DFT results

Crystal  Symmetry  Case  Method  Remark  Result
tetragonal IrNiO4(110)  I41md, #109  4.4 Å thick layer  SevenNet-l3i5 (machine-learned potential)  -  surface energy 0.94 J m-2
eta-manganese(II) nitride(110)  -  7.9 Å thick layer  hybrid DFT (HSE06)  not the ground state  electronic DOS in a window of about ±0.2 eV centered on the Fermi energy 0.262 states/eV per atom; spin polarization near E_F 12.64 %; maximum local spin moment 4.050 Bohr magnetons
rhombohedral ordered Ba0.5Sr0.5Te(11-20)  R3m, #160  11.7 Å thick layer  r2SCAN+D4  -  surface energy 0.60 J m-2
orthorhombic Au3Sb2(010)  Pbam, #55  12.6 Å thick layer  MVS  doubtful  electronic DOS in a window of about ±0.2 eV centered on the Fermi energy 0.341 states/eV per atom
trigonal Ca2PbBr6  P-31m, #162  -  DFT (r2SCAN)  -  cell volume per atom 34.2 Å³/atom
FePd6Au5  Cmmm  (010) surface, 17.9 Å film  DFT (r2SCAN)  -  electron work function 5.18 eV
tetragonal RuNi2Cu(110)  P4/mmm, #123  5.4 Å thick layer  DFT (r2SCAN)  -  surface energy 2.53 J m-2
hexagonal niobium diselenide (NbSe2)  P-6m2, #187  -  DFT-PBEsol  -  electronic DOS in a window of about ±0.4 eV centered on the Fermi energy 0.750 states/eV per atom